Simulation summary

orthorhombic Rb7Au5O2 in Immm by HSE06 (remark: doubtful: a label or description may not fit the structure that was computed) -> calculated largest Eg near the Fermi energy 0.262 eV, calculated energy gap between occupied and unoccupied states 0.262 eV